Simulation summary

Calculations on conduction electrons in tetragonal ordered Cd₀.₅Zn₀.₅Se in I4̄2d, no. 122 with HSE06+SOC yield a Seebeck coefficient (1e+18 cm⁻³ doping, 600 K) of -320 uV/K, a Seebeck coefficient (1e+19 cm⁻³ doping, 600 K) of -143 uV/K and a Seebeck coefficient (1e+20 cm⁻³ doping, 600 K) of -43 uV/K.
With r2SCAN+SOC, we obtain for conduction electrons in monoclinic dibismuth tetroxide in C2/c, no. 15 a Seebeck coefficient (1e+18 cm⁻³ doping, 600 K) of -624 uV/K, a Seebeck coefficient (1e+19 cm⁻³ doping, 600 K) of -426 uV/K, a Seebeck coefficient (1e+20 cm⁻³ doping, 600 K) of -234 uV/K and a Seebeck coefficient (1e+21 cm⁻³ doping, 600 K) of -74 uV/K.